A Co atom (in C12H10Co2O6; bonded to 6 C) of reacted dicobalt hexacarbonyl tert-butylacetylene (rearranged) on clean AlN(10-10) surface (coverage 0.59 per nm²) was studied in PBEsol ΔSCF on r2SCAN+rVV10 geometries (remark: its lab check passed, but had no case like this; its calibration, in a metal, may not carry over; other products may be lower; less sure, as electrons probably drifted into a level that the hole pulls down; less sure for a transition metal in a compound), where its core-level Co 2p3/2 binding energy (from the vacuum level of the adsorbate-free surface, calibrated to one measured line) equals 785.72 eV.

A surface Co atom (bonded to 9 Co, and to C of the adsorbate; level with the adsorbate-free surface's top heavy atom; one of 2 alike) beside intact adsorbed C2H4 on bare Co(0001) slab (coverage 1.19 per nm²) was studied in PBEsol ΔSCF on r2SCAN+rVV10 geometries (remark: its calibration, in a metal, may not carry over; about the mean of a spin-split line), where its core-level Co 2p3/2 binding energy (from the Fermi level, calibrated to one measured line) equals 778.20 eV.